First-principles data

Calculations on Mn-decorated Σ7 (213̄0)[0001] STGB of HCP Ru (sitting substitutionally on Ru positions, solute excess counted as 1.64 solute atoms per nm²) with r2SCAN meta-GGA yield a minimum Mn–Ru separation of 2.67 angstrom, a Bader partial charge on the Mn solute of 0.82 e, a normal expansion relative to the clean grain boundary of 0.03 angstrom and a local magnetic moment on the Mn solute of 3.92 μ_B.

Calculations on diffusion of the Zr_Au-Va_Au complex in Au (gold) [Fm3̄m, #225] (path: the lowest for long-range travel) with DFT (PBEsol) (remark: this method missed its lab check) yield a migration barrier at a hydrostatic volumetric strain of -1.5% of 1.402 eV, a migration barrier at a hydrostatic volumetric strain of +1.5% of 1.333 eV, a minimum hopping barrier among orientations at ε_biaxial = -2% in the (111) plane of 1.409 eV, a minimum hopping barrier among orientations at ε_biaxial = +2% in the (111) plane of 1.303 eV, a minimum hopping barrier among orientations at ε = -1% under uniaxial stress σ ∥ [100] of 1.340 eV and a minimum hopping barrier among orientations at ε = +1% under uniaxial stress σ ∥ [100] of 1.304 eV.

With harmonic transition-state theory on optB88-vdW//rev-vdW-DF2, we obtain for SiCl₂I(a) → SiClI(a) + Cl(a) on the Si-terminated (101̄2) face of NbSi₂ (remark: the same calculation in rev-vdW-DF2 missed its lab check on barriers) a log10 kf(200 °C) in s⁻¹ of 9.2, a log10 kf(300 °C) in s⁻¹ of 9.8, a log10 kf(400 °C) in s⁻¹ of 10.2 and a log10 of the reverse rate constant in s⁻¹ at 300 °C, per site at unit coverages of 7.8.

Calculations on TiF₄ adsorbed on TiN(111) terminated by a NH monolayer that continues the N sublattice (1.08 intact molecules per nm²) with r²SCAN+rVV10 (remark: an idealized termination) yield a surface deformation energy of 1.10 eV, a distortion energy of the adsorbate, E_dist,ads of 2.61 eV, an adsorbate-slab interaction energy, excluding deformation energies of -4.48 eV, an adsorption energy contribution from nonlocal vdW correlation of -0.34 eV, a ZPE change on adsorption of 0.01 eV and a harmonic wavenumber of the highest-frequency adsorbate mode of 667 cm-1.

Calculations on an In atom (bonded to 6 O; to 5 O without the defect; 3.71 Å from the defect) at interstitial H (charge -1; as a hydroxyl; nearest metals In at 2.5 Å, In at 2.6 Å, In at 2.6 Å, In at 2.7 Å and Zn at 3.4 Å) in amorphous indium gallium zinc oxide with an atomic ratio of In:Ga:Zn = 5:1:3 with HSE06 on r²SCAN geometries (remark: such values missed their lab check, which had only other elements; a learned potential made the glass; it may ionize in a larger cell; metals trap two of the electrons, and in HSE06 such forms are almost never as stable as charge +1; includes a lasting rearrangement of the glass) yield a ¹¹⁵In NQCC (C_Q) of -214 MHz.

Calculations on the gas-phase dissociative ionization e⁻ + Ti(NH2)3(NMe2) → Ti(NH2)3 + NMe2⁺ + 2 e⁻ with r²SCAN-D4//ωB97X-D3(BJ) (remark: not checked against measurements; a ground state's spin is unsure; the ion is taken intact, though it has a lower isomer) yield a thermochemical threshold Eth(0 K) of 11.80 eV.

Calculations on the reaction O-SiH2(NEt2)* + NH2 → O-SiH(NEt2)* + NH3 (hydrogen abstraction by a radical; following O-H* + SiH2(NEt2)2 → O-SiH2(NEt2)* + HNEt2; the grafted Si is bonded to one O of the surface) on α-cristobalite SiO₂(101) with a single-silanol surface concentration of 4.9 × 10¹⁴ cm⁻² (A_cell = 1.63 nm²) with rev-vdW-DF2//r²SCAN+rVV10 (remark: not checked against measurements; no other adsorption site was searched) yield a reactant adsorption energy (negative if bound) of -0.38 eV.

With PBEsol ΔSCF on r²SCAN+rVV10 geometries, we obtain for an F atom (bonded to W, and to Ti of the surface; F-W 2.15 Å, F-surface Ti 1.94 Å) of intact adsorbed WF6 on bare (001) surface of C54-TiSi₂ (surface coverage 0.64 nm⁻²) (remark: its lab check passed, but had no case like this; the thin slab distorts; the surface is metastable, as it has a lower form; at best metastable, as a reacted form is lower) a F 1s BE (vs. EF, one-point calibration to experiment) of 684.65 eV.